bare GaSb(110) surface, recoil ejection of Sb from the surface, outermost surface Sb, 3-fold coordinated to Ga, one run after a 7.927 eV kick straight out along the normal, lateral cell area 1.58 nm², 0 K
functional: r2SCAN molecular dynamics
rise of the Sb (at 15.53 fs): 0.54 Å
rise of the Sb (at 32.18 fs): 1.08 Å
rise of the Sb (at 47.83 fs): 1.52 Å
rise of the Sb (at 69.57 fs): 2.04 Å
rise of the Sb (at 95.33 fs): 2.56 Å
rise of the Sb (at 125.38 fs): 3.05 Å